Computed values

* bare cubic TaN(100), distorted, reacted GeCl4 (split into Cl2Ge (on Ta) and 2 × Cl (on Ta)), coverage 0.65 per nm²: r2SCAN on r2SCAN+rVV10 geometries (remark: the thin slab distorts; the surface is metastable, as it has a lower form; other products may be lower) work function with the adsorbate present 4.50 eV
* Ru(0001) slab with an ordered (2×2) overlayer of O adatoms in threefold hcp positions (¼ monolayer), intact adsorbed Mo(NtBu)2(NMe2)2, at a coverage of 0.57/nm²: r2SCAN on r2SCAN+rVV10 geometries work function with the adsorbate present 3.75 eV
* clean NiSi(010) (Pnma setting, b the shortest axis), reacted WCl5 (split into Cl4W (on Ni and Si) and Cl (on Si)), at a coverage of 0.89/nm²: r2SCAN on r2SCAN+rVV10 geometries (remark: the thin slab distorts; the surface is metastable, as it has a lower form; other products may be lower) work function with the adsorbate present 5.17 eV
* pristine iridium (111) substrate, adsorbed product of the step Ni(CO)4 → Ni(CO)3* + CO*, at a coverage of 0.98/nm²: r2SCAN on r2SCAN+rVV10 geometries (remark: the product may have lower forms) work function with the adsorbate present 5.79 eV
* pristine copper (111) substrate, intact adsorbed Et2S, at a coverage of 1.14/nm²: r2SCAN on r2SCAN+rVV10 geometries work function with the adsorbate present 3.33 eV